{"formula": "hydrogen-terminated silicon (111) with one Si-H bond per top-layer atom", "case": "etch step (*Si)SiI3 + H2O(g) → *SiH + SiI3(OH)(g) (H2O breaking the last Si-Si back bond), periodic slab with a lateral area of 1.15 nm²", "xc": "r2SCAN+rVV10", "zero-point energy correction to the barrier relative to the adsorbed reactant [eV]": -0.04, "zero-point energy difference, transition state minus isolated reactants [eV]": -0.01, "vibrational zero-point correction to ΔE_ads of the unreacted molecule [eV]": 0.03, "ΔZPE of reaction (isolated reactants to isolated products) [eV]": -0.01}
{"formula": "strained Ge(001)-2x1:H (−1.5% in-plane, negative for compression)", "case": "reaction H* + H* → H2(g) (recombinative desorption) with one atom from each of two neighbouring top atoms that aren't dimerised (GeH-H and GeH-H), 2.48 nm² slab cell", "xc": "r2SCAN+rVV10", "change in activation barrier due to zero-point energy [eV]": -0.14, "ΔZPE of reaction (to separated products) [eV]": -0.13}
{"formula": "β-Si3N4(0001) with 6.0 NH2 and 6.0 NH per nm²", "case": "reaction N-SiH2Cl* + N2H4 → N-SiH2(NHNH2)* + HCl (co-reactant's ligand exchange; following N-H* + SiH2Cl2 → N-SiH2Cl* + HCl; the grafted Si is bonded to one NH of the surface), 1.50 nm² cell", "xc": "r2SCAN+rVV10", "ZPE correction to the activation barrier, relative to the adsorbed state [eV]": 0.04, "zero-point vibrational contribution to the energy of the activated complex, relative to the separated reactants [eV]": 0.10, "zero-point vibrational contribution to ΔE_ads in the pre-reaction state [eV]": 0.06}
{"formula": "α-cristobalite SiO2(101) with 4.9 single silanols per nm²", "case": "etch step (*CH2)(*O)2SiF + HF(g) + H2O(g) → (*CH2)(*O)SiF2 + *OH + H2O(g) (HF breaking the Si-O back bond, with H2O as the proton's relay; CH2 in place of one of the site's O neighbours), 1.63 nm² cell", "xc": "r2SCAN+rVV10", "zero-point energy correction to the barrier relative to the adsorbed reactant [eV]": 0.02, "zero-point energy difference, transition state minus isolated reactants [eV]": 0.21, "ZPE contribution to E_coads of both molecules before reaction [eV]": 0.19, "ΔZPE of reaction (isolated reactants to isolated products) [eV]": 0.12}
{"formula": "2×1 reconstruction of the clean Si(001) surface", "case": "reaction Si2H6(g) → Si2H5* + H* (dissociative adsorption; Si2H5 goes to the Si atom and H to the As atom) at the two atoms of one dimer (bare Si and bare As), 2.36 nm² slab cell", "xc": "r2SCAN+rVV10", "ZPE correction to the activation barrier, relative to the adsorbed state [eV]": -0.12, "zero-point vibrational contribution to the energy of the activated complex, relative to the separated reactants [eV]": -0.11, "zero-point vibrational contribution to ΔE_ads in the pre-reaction state [eV]": 0.02}
{"formula": "(110) RuAl with 4.0 Br nm⁻² on its terrace", "case": "etch step *AlBr2 + *Br → AlBr3(g) (the Al is an adatom, and takes Br from the terrace), lateral cell area of 1.00 nm²", "xc": "r2SCAN+rVV10", "remark": "r2SCAN+rVV10's magnetism here may be an artefact", "change in zero-point energy from initial state to transition state [eV]": 0.00, "ΔZPE of reaction with the products at infinite separation [eV]": -0.02}
{"formula": "H-covered pseudomorphic Si0.75Ge0.25(001)-2×1 with the in-plane lattice of Si, film strain −1.0%", "case": "reaction H* + H* → H2(g) (recombinative desorption) at the two atoms of one dimer (Si-H and Si-H), 2.36 nm² slab cell", "xc": "r2SCAN+rVV10", "remark": "one random arrangement of the alloy", "change in activation barrier due to zero-point energy [eV]": -0.10, "ΔZPE of reaction (to separated products) [eV]": -0.16}
{"formula": "Cl-covered pseudomorphic Si0.5Ge0.5(001)-2×1 with the in-plane lattice of Si, film strain −2.0%", "case": "reaction H(g) + Cl* → HCl(g) (abstraction by a radical) at a surface Si atom, 2.36 nm² slab cell", "xc": "r2SCAN+rVV10", "remark": "one random arrangement of the alloy", "ZPE correction to the activation barrier, relative to the adsorbed state [eV]": 0.00, "zero-point vibrational contribution to the energy of the activated complex, relative to the separated reactants [eV]": 0.02, "zero-point vibrational contribution to ΔE_ads in the pre-reaction state [eV]": 0.02, "ΔZPE of reaction (separated reactants → separated products) [eV]": 0.14}
{"formula": "otherwise H-terminated 4H-SiC(0001) with bilayer steps", "case": "reaction CH3* → CH2* + H* (decomposition of an adsorbed fragment; the group's H moves to a surface C atom that is two bonds from its site) at two neighbouring atoms of a step's edge (C-CH3 and bare C), 2.62 nm² slab cell", "xc": "r2SCAN+rVV10", "change in activation barrier due to zero-point energy [eV]": -0.16, "ΔE_ZPE of the reaction [eV]": -0.07}
{"formula": "bare hexagonal La2O3(0001)", "case": "reaction MoO2Cl2 → MoO2Cl* + Cl* (dissociative adsorption), 1.20 nm² slab cell", "xc": "r2SCAN+rVV10", "remark": "the saddle covers only a later part of the step", "ZPE correction to the activation barrier, relative to the adsorbed state [eV]": 0.00, "zero-point vibrational contribution to the energy of the activated complex, relative to the separated reactants [eV]": 0.05}
{"formula": "surface-fluorinated β-Ga2O3(010), 11.6 F nm⁻²", "case": "ligand transfer F* + Hacac → acac* + HF, which hands acac to a top Ga atom (originally bonded to 3 F and 2 O), lateral cell area of 1.37 nm²", "xc": "r2SCAN+rVV10", "remark": "the saddle may be that of another motion; the surface is metastable, as it has a lower form", "ZPE correction to the activation energy from the adsorbed state [eV]": -0.07, "zero-point contribution to the energy of the transition state above the separated reactants [eV]": -0.05}
{"formula": "MgF2(110) facet", "case": "ligand transfer F* + Si(CH3)4 → CH3* + SiF(CH3)3, which hands CH3 to a top Mg atom (originally bonded to 5 F), lateral cell area of 1.58 nm²", "xc": "r2SCAN+rVV10", "ZPE correction to the activation energy from the adsorbed state [eV]": -0.07, "zero-point contribution to the energy of the transition state above the separated reactants [eV]": -0.05, "change in zero-point energy on adsorption, before reaction [eV]": 0.02}
{"formula": "Al (111) surface, no adsorbates", "case": "etch step SF6(g) → 3 F (each on 1 Al) + SF3 (near the surface, with no covalent bond to it), where the SF3 is held as a cation (SF6 breaking its S-F bond), lateral cell area of 1.10 nm²", "xc": "r2SCAN+rVV10", "remark": "a structure isn't fully relaxed", "ZPE correction to the activation energy from the adsorbed state [eV]": -0.11, "zero-point contribution to the energy of the transition state above the separated reactants [eV]": -0.11}
{"formula": "bare α-Al2O3(0001)", "case": "ligand transfer O* + SiF4 → O-SiF3* + F*, which hands F to a top Al atom (originally bonded to 3 O), 1.37 nm² cell", "xc": "r2SCAN+rVV10", "remark": "the saddle may be that of another motion", "ZPE correction to the activation energy from the adsorbed state [eV]": -0.01, "zero-point contribution to the energy of the transition state above the separated reactants [eV]": 0.02}
{"formula": "clean Si(001)-2×1", "case": "reaction Ga (second layer) + Si (top layer) → Ga (top layer) + Si (second layer) (direct exchange between the top two layers; the two bonded atoms swap places directly, with no adatom or vacancy to help), 2.36 nm² cell", "xc": "r2SCAN+rVV10", "remark": "a bare dimer is flat rather than buckled in some state; its electronic state is in doubt", "change in activation barrier due to zero-point energy [eV]": -0.04}
{"formula": "monoclinic HfO2(-111) ALD starting surface with 2.3 terminal hydroxyls and 2.3 bridging hydroxyls (OH) per nm²", "case": "reaction O-H* + SiMe3(OEt) → O-SiMe3* + EtOH (first ligand exchange), 1.31 nm² slab cell", "xc": "r2SCAN+rVV10", "remark": "other bonds change too", "zero-point correction to the activation barrier (from an intermediate) [eV]": -0.12, "zero-point vibrational contribution to the energy of the activated complex, relative to the separated reactants [eV]": -0.12, "ΔZPE of reaction (separated reactants → separated products) [eV]": 0.00}
{"formula": "hydroxylated monoclinic ZrO2(001), with 7.5 bridging OH per nm²", "case": "reaction O-H* + AlEt3 → O-AlEt2* + C2H6 (first ligand exchange), 1.07 nm² cell", "xc": "r2SCAN+rVV10", "ZPE correction to the activation barrier, relative to the adsorbed state [eV]": -0.08, "zero-point vibrational contribution to the energy of the activated complex, relative to the separated reactants [eV]": -0.05, "zero-point vibrational contribution to ΔE_ads in the pre-reaction state [eV]": 0.04, "ΔZPE of reaction (separated reactants → separated products) [eV]": 0.04}
{"formula": "clean Si0.5Ge0.5(001)-(2×1) with ain-plane = a_Si (ε = −2.0%)", "case": "reaction P (adatom) + Si (top layer) → P (top layer) + Si (adatom) (an adatom's exchange into the top layer), 2.36 nm² slab cell", "xc": "r2SCAN+rVV10", "remark": "one random arrangement of the alloy", "change in activation barrier due to zero-point energy [eV]": -0.03, "ΔE_ZPE of the reaction [eV]": -0.01}